First-principles data

formula; symmetry; case; method; remark; result; expt.
Ga2TeSe; P-6m2; +2.4% uniaxial strain along [11-20]; vdW-DF2; -; atomic volume 32 A^3/atom; -
Mg4ZnS4Te; I-4; -; PBEsol; -; "arithmetic mean of the Voigt and Reuss shear moduli 18.31 GPa; Young's modulus (Voigt–Reuss–Hill average) 49.50 GPa; elastic stiffness coefficient c11 76.41 GPa; elastic stiffness coefficient c12 42.12 GPa; elastic stiffness coefficient c13 48.78 GPa; elastic stiffness coefficient c33 68.70 GPa"; -
CaLaNi2As2; P-3m1; -; SevenNet-0 (machine-learned potential); -; lowest optical phonon frequency at Γ (imaginary shown as negative) 71.24 cm^-1; -
In2Ga2NSb3; Pmm2; -; r2SCAN; -; atomic volume 26 A^3/atom; -
YRhTe; F-43m; -; LDA; without LO-TO splitting; top zone-centre optical mode 195 cm^-1; -
HfZr2Au3Ag3Zn3; Imm2; -; r2SCAN; -; "DOS near EF (about ±0.4 eV) 0.379 states/eV per atom; highest Gamma-point phonon wavenumber of the calculated cell 192.0 cm^-1; ΔH_mix relative to HfAuAgZn (F-43m) and ZrAuAgZn (F-43m) -0.403 meV atom⁻¹"; -
ordered SnS0.5Se0.5Te; P3m1; -; optB86b-vdW; -; formation energy -0.2 eV atom⁻¹; -
Sc3GaN4; Cmmm; -; PBEsol; -; "lowest optical phonon frequency at Γ (imaginary shown as negative) 98.72 cm^-1; average κL at room temperature 7.327 W/m·K; orientation-averaged phonon thermal conductivity at room temperature for isotopically pure material 7.336 W/m·K"; -
Ca2AlBiO6; I4/m; -; HSE06; -; "mass per unit volume 5.832 g cm⁻³; average nearest-neighbor distance 2.031 Å; unit cell dimension a 5.437 Å; unit cell dimension c 7.939 Å; average Ca-site bond length (8 nearest neighbors) 2.582 Å"; -
TiCu2Ag; P4mm; -; PBEsol; -; "direction-averaged resistivity scaling figure of merit (ρ0λ) 8.305 10⁻¹⁶ Ω m²; basal-plane ρλ 7.097 10⁻¹⁶ Ω m²; bulk resistivity × MFP, c direction 12.59 10⁻¹⁶ Ω m²; ν (Hill average) 0.373; polycrystalline P-wave velocity 4.762 km s⁻¹; vt (polycrystal) 2.141 km s⁻¹"; -
In2GaAlP4; Cm; -; r2SCAN; without LO-TO splitting; top zone-centre optical mode 425 cm^-1; -
L12 Pt3In; -; -; HSE06; without LO-TO splitting; top zone-centre optical mode 186 cm^-1; -
LiAgGa2Se3Te; P1; on the lattice of LiAgAl2Se3Te; PBE0; -; theoretical direct gap Eg,dir 2.817 eV; -
ordered WNbSi1.5Ge0.5; Pm; -; r2SCAN; -; DOS near EF (about ±0.2 eV) 0.439 states/eV per atom; -
ordered Ga0.8Al0.2Sb; Imm2; +4.5% shear strain between [001] and [010]; MACE-MPA-0 (machine-learned potential); -; lowest optical phonon frequency at Γ (imaginary shown as negative) 45.74 cm^-1; -
Na2CN2; C2/m; -; PBEsol; -; formation energy -0.5 eV atom⁻¹; -
LaZnSi; P-6m2; -; r2SCAN-L; -; "DOS near EF (about ±0.2 eV) 0.719 states/eV per atom; mean carrier speed at the Fermi energy 3.166 10⁵ m/s"; -
Y3Si2; P4/mbm; -; PBEsol; without LO-TO splitting; top zone-centre optical mode 334 cm^-1; -
ordered Ba0.5Ca0.5In0.25Ga0.75Al; I4mm; -; PBEsol; -; "DOS near EF (about ±0.4 eV) 0.382 states/eV per atom; arithmetic mean of the Voigt and Reuss shear moduli 23.79 GPa; Young's modulus (Voigt–Reuss–Hill average) 58.59 GPa; elastic stiffness coefficient c11 83.14 GPa; elastic stiffness coefficient c12 8.97 GPa; elastic stiffness coefficient c13 26.19 GPa"; -
ordered AlP0.25As0.5Sb0.25; I-42m; +1% uniaxial strain along [100]; HSE06; -; theoretical band gap 1.8 eV; -
CaPdF6; Fm-3m; -; r2SCAN; without LO-TO splitting; top zone-centre optical mode 635 cm^-1; -
TiSi3C4; Amm2; +2% biaxial strain in the (001) plane, other dimensions held; r2SCAN; -; theoretical band gap 1.7 eV; -
NbPt3S6Se2; P3m1; -; LDA; -; theoretical band gap 0.0 eV; -
K2PdCl4; P4/mmm; -; r2SCAN; -; "mass per unit volume 2.664 g cm⁻³; average nearest-neighbor distance 2.578 Å; unit cell dimension a 7.062 Å; unit cell dimension c 4.080 Å; average Pd-site bond length (4 nearest neighbors) 2.317 Å"; density 2.67 g/cm³ (flotation), a = 7.04, c = 4.1 Å (tetragonal)
RbSbO2; C2/c; -; MS0; -; atomic volume 22 A^3/atom; -
WPd3; I4/mmm; -; HSE06; -; atomic volume 15 A^3/atom; -
AgHg2BSe4; I-4; -; mBJ; -; theoretical direct gap Eg,dir 0.624 eV; -
CsTiO6I; P312; -; HLE17; doubtful; electron band mass 1.10 m0; -
ordered Ge0.5Si1.5C3; Cm; at 10 GPa; AM05; -; DOS near EF (about ±0.2 eV) 0.147 states/eV per atom; -
ordered Mo0.375W0.625; I-4m2; -; PET-OMAD-S (machine-learned potential); -; lowest optical phonon frequency at Γ (imaginary shown as negative) 126.8 cm^-1; -
YInGaAlN4; Pm; -; r2SCAN+D3(BJ); -; εs 11; -
Ba2AlTaO6; Fm-3m; -; PBEsol; -; "ν (Hill average) 0.252; polycrystalline P-wave velocity 6.417 km s⁻¹; vt (polycrystal) 3.697 km s⁻¹; Debye temperature (elastic) 526.4 K"; -